| compound | symmetry | method | bulk modulus B [GPa] |
|---|---|---|---|
| GeSi₄C₅ | P3m1, #156 | PET-MAD-S 1.6 (machine-learned potential) | 203 |
| As₄S₃O | P1, #1 | r2SCAN+D3(BJ) | 22 |